First-principles data

Ca-Au compound CaAu (#63) | GGA-PBEsol | computed band-gap energy 0.00 eV
TaTiGeSi3 (C2) | r2SCAN-L | computed band-gap energy 0.00 eV
palladium nickel bromide (PdNiBr6) (#148) | GGA-PBEsol (remark: not the ground state) | computed band-gap energy 0.00 eV
K1 Li2 Sb1 Se4 (#121) | DFT-LDA | computed band-gap energy 1.23 eV
Ru-Ir compound RuIr3 (#65) | HSE12 | computed band-gap energy 0.00 eV
La4 N2 S3 (#15), [010] axis strained uniaxially by +3% | GGA-PBEsol | computed band-gap energy 1.65 eV
Hf3 O2 S2 Sc1 (#156), lattice parameters set to ScHf3C2S2 values | HSE12s | computed band-gap energy 0.00 eV
CsBaBi (P4/nmm) | r2SCAN+rVV10 | computed band-gap energy 1.01 eV
ordered ZnS0.25Se0.75 (#8) | PBE0+SOC | computed band-gap energy 3.00 eV
Si3Sn (Pm-3m) | HSE | computed band-gap energy 0.00 eV
L12 TaCo3 (Pm-3m), +2.4% biaxial strain in the (111) plane | HISS+SOC | computed band-gap energy 0.00 eV
Pd-Ag compound PdAg (#70) | optB86b-vdW | computed band-gap energy 0.00 eV
La-Pt-Zn compound La2PtZn (#38) | HSE | computed band-gap energy 0.00 eV
MgCdZnS3 (P3m1) | HSE | computed band-gap energy 2.70 eV
Cd1 La1 Lu1 O6 Si1 (#146), lattice parameters set to MgLaLuSiO6 values | DD-r2SCANH | computed band-gap energy 7.25 eV
Al1 Cu2 Ga1 O1 Se3 (#1) | GW (G₀W₀@HSE06) | computed band-gap energy 1.33 eV
Ti-Hf-Rh compound Ti2HfRh3 (#123), lattice parameters set to Ti2NbRh3 values | HSE | computed band-gap energy 0.00 eV
ordered BeZnTe0.5Se1.5 (#6), -2% biaxial strain parallel to (100) | HSE12 | computed band-gap energy 2.51 eV
HfAuAl (F-43m) | GGA-PBEsol | computed band-gap energy 0.62 eV
Mo3 S5 Te3 Ti1 (#156) | HSEsol+SOC | computed band-gap energy 0.00 eV
ruthenium copper nickel phosphide (Ru4Cu3NiP4) (#215) | DFT-LDA | computed band-gap energy 0.00 eV
Bi4 Cl4 O1 S1 Se2 (#8), [001] axis strained uniaxially by +3% | HSE06+D3(BJ) | computed band-gap energy 2.14 eV
I6 Li1 Rb1 Te1 (#149) | HSE | computed band-gap energy 2.74 eV
beryllium zinc telluride (BeZnTe2) (#115), [110] axis strained uniaxially by -0.8% | GLLB-SC | computed band-gap energy 2.45 eV
Mo-Pt-Ag compound Mo4Pt3Ag (#35) | rev-vdW-DF2 | computed band-gap energy 0.00 eV
ordered K1.5Na0.5S2O5 (#6) | HSE | computed band-gap energy 4.62 eV
Rh-Cu compound RhCu3 (#47), lattice parameters set to AuCu3 values | SCAN+rVV10 | computed band-gap energy 0.00 eV
B1 Br1 O3 Sn2 (#150) | HSE | computed band-gap energy 3.34 eV
As1 S2 Sb2 (#12), at 3 GPa | r2SCAN+D3(BJ) (remark: doubtful: the gap is so narrow that the bands may be crossed or inverted) | computed band-gap energy 0.11 eV
Ti-Ru-Rh compound Ti2RuRh (#225) | LDA (VWN) | computed band-gap energy 0.00 eV
ordered Mg0.5Cd0.5O (#166) | r²SCAN | computed band-gap energy 1.99 eV
ordered Ba0.5Sr0.5GaGe (#99) | HSE | computed band-gap energy 0.00 eV